{"formula": "TiHfCN", "sg": "P4/mmm, #123", "xc": "PET-MAD-S 1.6 (machine-learned potential)", "polycrystalline shear modulus in the Voigt-Reuss-Hill approximation [GPa]": 173.7, "Young's modulus E in the Hill approximation [GPa]": 415.5, "elastic stiffness constant C11 [GPa]": 458.2, "elastic stiffness constant C12 [GPa]": 174.5, "elastic stiffness constant C13 [GPa]": 70.92, "elastic stiffness constant C33 [GPa]": 504.8}
{"formula": "Zn₂SeTe", "sg": "P3m1, #156", "xc": "PBE", "elastic stiffness constant C13 [GPa]": 26.02, "elastic stiffness constant C33 [GPa]": 95.55, "elastic stiffness constant C44 [GPa]": 19.77, "isotropic Poisson ratio (VRH)": 0.290, "speed of sound (longitudinal, polycrystalline) [km s⁻¹]": 3.874, "transverse sound velocity vt of the polycrystalline aggregate [km s⁻¹]": 2.109}